Simulation summary

At the r2SCAN level, the Cu-Cu pair (Cu on Ru's site) in RuAl (space group Pm-3m) (CsCl type structure, 108-site supercell, 3.08 Å apart, on lattice sites 2.98 Å apart, sharing 4 host neighbours) shows a change in the relaxation volume on pairing of 0.4 Å³, a largest displacement of a host atom of 0.08 Å, a Bader charge of Cu of -0.72 e, a shortest Cu-Al distance of 2.63 Å and a displacement of Cu off the lattice site of 0.05 Å.
At the r2SCAN level, the carbon-oxygen complex with each atom occupying its own nickel vacancy in an off-centre position in NiAl (space group Pm-3m) (CsCl type, 108-site supercell, r = 2.79 Å (lattice-site distance 4.05 Å), 2 common host neighbours, C has 1 Ni and 4 Al nearest neighbours, O has 4 Al and 1 Ni) shows a change in the relaxation volume on pairing of 0.6 Å³, a largest displacement of a host atom of 0.33 Å, a Bader charge of C of -2.42 e, a shortest C-Ni distance of 1.93 Å, a displacement of C off the lattice site of 1.20 Å and a Bader charge of O of -1.70 e.
At the r2SCAN level, the Cl-N pair (Cl off-centre on a vacant Ru site and interstitial N) in ruthenium (space group P6_3/mmc) (pair at 3.52 Å in a cell of 96 lattice sites, no bridging host atoms, 3 Ru in the first shell of Cl, 6 in that of N) shows a change in the relaxation volume on pairing of -0.3 Å³, a largest displacement of a host atom of 0.15 Å, a Bader charge of Cl of -0.48 e, a shortest Cl-Ru distance of 2.29 Å, a displacement of Cl off the lattice site of 0.56 Å and a Bader charge of N of -1.10 e.
At the r2SCAN level, the substitutional Mg-P pair (both on Cu sites) in Cu (space group Fm-3m) (supercell of 108 sites, pair distance 3.58 Å, ideal sites 3.57 Å apart, 4 shared host neighbours) shows a change in the relaxation volume on pairing of 0.6 Å³, a largest displacement of a host atom of 0.07 Å, a Bader charge of Mg of 1.53 e, a shortest Mg-Cu distance of 2.57 Å, a displacement of Mg off the lattice site of 0.03 Å and a Bader charge of P of -0.57 e.
According to r2SCAN, the carbon-nitrogen complex with each atom occupying its own nickel vacancy in an off-centre position in NiSi (space group Pnma) (MnP-type, 96-site supercell, C–N distance 5.17 Å, lattice-site separation 4.08 Å, no common host neighbors, C coordinated by 4 Si and 1 Ni, N by 3 Si and 1 Ni) has a change in the relaxation volume on pairing of 0.2 Å³, a largest displacement of a host atom of 0.67 Å, a Bader charge of C of -2.53 e, a shortest C-Si distance of 1.89 Å, a displacement of C off the lattice site of 0.91 Å and a Bader charge of N of -2.18 e.
At the r2SCAN level, the Mn-C pair (Mn on Mo's site and interstitial C) in Mo (space group Im-3m) (108-site supercell, 2.13 Å apart, sharing 4 host neighbours, C beside 5 Mo) shows a change in the relaxation volume on pairing of 0.2 Å³, a largest displacement of a host atom of 0.36 Å, a Bader charge of Mn of 0.43 e, a shortest Mn-Mo distance of 2.77 Å, a displacement of Mn off the lattice site of 0.08 Å and a Bader charge of C of -1.49 e.